Relaxed structures from a DFT study of Mo on Pt's site at the coherent twin boundary on (111) in Pt (Fm-3m)

They can include metastable forms and reference structures, such as a clean host or a free molecule. Learned potentials proposed many of the starting structures, and made any amorphous part.

A guest at one site (MoPt191), relaxed in r2SCAN:
192
Lattice="8.3613 -4.8274 0 0 9.6548 0 0 0 36.4897" pbc="T T T"
Pt 5.545 -3.201 2.244
Pt 1.369 -0.791 2.194
Pt 4.164 -0.787 2.232
Pt 6.961 -0.827 2.232
Pt 0 1.581 2.194
Pt 2.816 1.626 2.244
Pt 5.597 1.615 2.232
Pt 1.4 4 2.232
Pt 4.197 4.04 2.232
Pt 6.992 4.037 2.194
Pt 0 6.403 2.244
Pt 2.764 6.442 2.232
Pt 6.964 -4.021 4.488
Pt 2.781 -1.606 4.506
Pt 5.563 -1.605 4.517
Pt 1.397 0.806 4.488
Pt 4.19 0.812 4.517
Pt 6.97 0.793 4.517
Pt 0 3.211 4.506
Pt 2.798 3.222 4.517
Pt 5.58 3.222 4.506
Pt 1.392 5.62 4.517
Pt 4.172 5.639 4.517
Pt 0 8.042 4.488
Pt 4.185 -2.416 6.796
Pt 6.97 -2.414 6.777
Pt 0 0 6.763
Pt 2.785 -0.002 6.777
Pt 5.574 0 6.789
Pt 1.391 2.413 6.777
Pt 4.176 2.411 6.796
Pt 6.967 2.416 6.777
Pt 0 4.833 6.796
Pt 2.787 4.827 6.789
Pt 5.576 4.825 6.777
Pt 1.394 7.244 6.777
Pt 5.577 -3.22 9.086
Pt 1.394 -0.805 9.077
Pt 4.182 -0.806 9.088
Pt 6.969 -0.803 9.088
Pt 0 1.609 9.077
Pt 2.784 1.607 9.086
Pt 5.572 1.609 9.088
Pt 1.393 4.025 9.088
Pt 4.179 4.021 9.088
Pt 6.968 4.023 9.077
Pt 0 6.44 9.086
Pt 2.789 6.436 9.088
Pt 4.181 -2.414 11.389
Pt 6.968 -2.415 11.385
Pt 0 0 11.381
Pt 2.786 0 11.385
Pt 5.574 0 11.389
Pt 1.393 2.413 11.385
Pt 4.181 2.414 11.389
Pt 6.968 2.415 11.385
Pt 0 4.827 11.389
Pt 2.787 4.827 11.389
Pt 5.575 4.827 11.385
Pt 1.393 7.242 11.385
Pt 6.968 -4.023 13.656
Pt 2.786 -1.609 13.657
Pt 5.575 -1.609 13.658
Pt 1.393 0.804 13.656
Pt 4.18 0.804 13.658
Pt 6.968 0.805 13.658
Pt 0 3.218 13.657
Pt 2.787 3.218 13.658
Pt 5.575 3.219 13.657
Pt 1.393 5.632 13.658
Pt 4.181 5.632 13.658
Pt 0 8.046 13.656
Pt 5.574 -3.218 15.932
Pt 1.393 -0.804 15.931
Pt 4.181 -0.805 15.932
Pt 6.968 -0.805 15.932
Pt 0 1.609 15.931
Pt 2.787 1.609 15.932
Pt 5.574 1.609 15.932
Pt 1.393 4.023 15.932
Pt 4.181 4.023 15.932
Pt 6.968 4.023 15.931
Pt 0 6.437 15.932
Pt 2.787 6.437 15.932
Pt 4.181 -2.414 18.208
Pt 6.968 -2.414 18.208
Pt 0 0 18.208
Pt 2.787 0 18.208
Pt 5.574 0 18.208
Pt 1.393 2.414 18.208
Pt 4.181 2.414 18.208
Pt 6.968 2.414 18.208
Pt 0 4.827 18.208
Pt 2.787 4.827 18.208
Pt 5.574 4.827 18.208
Pt 1.393 7.241 18.208
Pt 6.968 -4.023 20.485
Pt 2.787 -1.609 20.484
Pt 5.574 -1.609 20.484
Pt 1.393 0.804 20.485
Pt 4.181 0.805 20.484
Pt 6.968 0.805 20.484
Pt 0 3.218 20.484
Pt 2.787 3.218 20.484
Pt 5.574 3.218 20.484
Pt 1.393 5.632 20.484
Pt 4.181 5.632 20.484
Pt 0 8.046 20.485
Pt 5.575 -3.219 22.758
Pt 1.393 -0.804 22.76
Pt 4.18 -0.804 22.757
Pt 6.968 -0.805 22.757
Pt 0 1.609 22.76
Pt 2.786 1.609 22.758
Pt 5.575 1.609 22.757
Pt 1.393 4.022 22.757
Pt 4.181 4.023 22.757
Pt 6.968 4.023 22.76
Pt 0 6.437 22.758
Pt 2.787 6.437 22.757
Pt 4.181 -2.414 25.027
Pt 6.968 -2.415 25.031
Pt 0 0 25.035
Pt 2.786 0 25.031
Pt 5.574 0 25.026
Pt 1.393 2.413 25.031
Pt 4.181 2.414 25.027
Pt 6.968 2.415 25.031
Pt 0 4.827 25.027
Pt 2.787 4.827 25.026
Pt 5.575 4.827 25.031
Pt 1.393 7.242 25.031
Pt 6.968 -4.023 27.338
Pt 2.784 -1.607 27.329
Pt 5.572 -1.609 27.327
Pt 1.394 0.805 27.338
Pt 4.182 0.806 27.327
Pt 6.969 0.803 27.327
Pt 0 3.215 27.329
Pt 2.789 3.218 27.327
Pt 5.577 3.22 27.329
Pt 1.393 5.63 27.327
Pt 4.179 5.634 27.327
Pt 0 8.046 27.338
Pt 4.176 -2.411 29.62
Pt 6.967 -2.416 29.639
Pt 2.785 0.002 29.639
Pt 5.574 0 29.626
Pt 1.394 2.411 29.639
Pt 4.185 2.416 29.62
Pt 6.97 2.414 29.639
Pt 0 4.822 29.62
Pt 2.787 4.827 29.626
Pt 5.576 4.829 29.639
Pt 1.391 7.242 29.639
Pt 0 0 29.652
Pt 5.58 -3.222 31.909
Pt 1.397 -0.806 31.928
Pt 4.19 -0.812 31.898
Pt 6.97 -0.793 31.898
Pt 0 1.613 31.928
Pt 2.781 1.606 31.909
Pt 5.563 1.605 31.898
Pt 1.392 4.034 31.898
Pt 4.172 4.015 31.898
Pt 6.964 4.021 31.928
Pt 0 6.443 31.909
Pt 2.798 6.432 31.898
Pt 6.992 -4.037 34.222
Pt 2.816 -1.626 34.171
Pt 5.597 -1.615 34.183
Pt 1.369 0.791 34.222
Pt 4.164 0.787 34.183
Pt 6.961 0.827 34.183
Pt 2.764 3.213 34.183
Pt 5.545 3.201 34.171
Pt 0 3.252 34.171
Pt 4.197 5.615 34.183
Pt 1.4 5.655 34.183
Pt 0 8.074 34.222
Pt 4.181 -2.414 36.453
Pt 6.988 -2.449 36.453
Mo 0 0 36.453
Pt 2.746 0 36.453
Pt 5.574 0 36.453
Pt 1.373 2.378 36.453
Pt 4.181 2.414 36.453
Pt 6.988 2.449 36.453
Pt 0 4.827 36.453
Pt 2.787 4.827 36.453
Pt 5.616 4.827 36.453
Pt 1.373 7.277 36.453
